Computed values

Compound & Symmetry & Theory & Ag 4d electron count per atom (filled states) & Ag 4d-band center vs. E$_F$ (occupied states) [eV] & Sb 5s electron count per atom (filled states) & Sb 5s-band center vs. E$_F$ (occupied states) [eV] & Sb 5p electron count per atom (filled states) & Br 4p electron count per atom (filled states) \\
\hline
Ag$_6$SbBr$_{12}$ & R$\bar{3}$ & r²SCAN+rVV10 & 9.8 & -3.04 & 1.9 & -8.26 & 2.2 & 5.4 \\